{"compound": "orthorhombic CuSe2 (101)/tetragonal CdZnTe2 (001) [zincblende (100)]", "method": "r2SCAN+rVV10 with HSE06 band edges", "remark": "this method failed a lab check: a barrier's change between two metals on one substrate", "Schottky barrier Φ_n [eV]": 1.47, "Schottky barrier Φ_p [eV]": 0.06}
{"compound": "tetragonal W2B (001)/hexagonal CuAlO2 (10-10)", "method": "r2SCAN+rVV10 with HSE06 band edges", "remark": "this method failed a lab check: a barrier's change between two metals on one substrate", "Schottky barrier Φ_n [eV]": 1.85, "Schottky barrier Φ_p [eV]": 1.65}
{"compound": "RhSn2 on Si (001)", "method": "r2SCAN with HSE06 band edges", "remark": "this method failed its lab check", "Schottky barrier Φ_n [eV]": 0.65, "Schottky barrier Φ_p [eV]": 0.47}
{"compound": "ScSb on 6H-SiC (000-1)", "method": "r2SCAN with HSE06 band edges", "remark": "this method failed its lab check", "Schottky barrier Φ_n [eV]": 0.66, "Schottky barrier Φ_p [eV]": 2.25}